r2SCAN+rVV10 run on vacuum-separated HfO2 (011) slab containing 3 cation planes and constructed from the nonpolar orthorhombic structure (space group Pbcn), indexing cell: 4.9 × 5.7 × 5.2 Å, adsorbates: none (remark: not checked against measurements; it may have no barrier to the lower form; only metastable; the k-mesh can miss a band edge) finished: depth of the bulk conduction band minimum below the higher of the two surface vacuum levels = 1.76 eV, bulk-based EA of the surface with the lower E_vac = 1.62 eV
one-shot HSE06 on r2SCAN+rVV10 orbitals and geometries run on a free-standing (101) film of 6 cation layers cut from anatase (I41/amd) TiO2, 2×1 cell, bare, doped with 2 Nd for Ti and 1 O vacancy per 39 Å² cell, dopants in the outermost cation layer (remark: not checked against measurements; one-shot gaps come out too wide in this compound; the k-mesh can miss a band edge; 4f levels left out) finished: electron affinity (EA) at the face closest to the dopants = 2.44 eV, electron affinity (EA) at the face farther from the dopants = 4.20 eV, computed band gap E_g (counting any surface states) = 4.19 eV
one-shot HSE06 on r2SCAN+rVV10 orbitals and geometries run on free-standing 12-cation-layer (11-20) slab of hexagonal P-3m1 La2O3, indexing cell: 3.9 × 3.9 × 6.1 Å, adsorbates: none (remark: not checked against measurements; the k-mesh can miss a band edge) finished: electron affinity measured from the bulk E_C to the mean of the two surface vacuum levels = -0.34 eV
r2SCAN+rVV10 run on a free-standing (101) film of 3 cation layers cut from tetragonal (P42/nmc) Hf0.5Zr0.5O2, indexed on a 3.6 × 3.6 × 5.2 Å cell, Hf and Zr in alternate planes, with 4 × (O replaced by 2 F) on each face per 45 Å² cell (remark: not checked against measurements; it may have no barrier to the lower form; only metastable; the k-mesh can miss a band edge) finished: depth of the bulk conduction band minimum below the higher of the two surface vacuum levels = 5.65 eV, bulk-based EA of the surface with the lower E_vac = 5.59 eV